Calculated properties

Mn2FePtNi8 [Cm, No. 8] (under biaxial strain of -1.6% in the (100) plane) was studied in HSE06, where its net magnetic moment μ equals 1.42 μ_B/atom.

Within PBEsol+SOC, RuNi2Pt2Pd [P4/mmm, No. 123] (under biaxial strain of -2% in the (001) plane) is found to have a net magnetic moment μ of 0.21 μ_B/atom.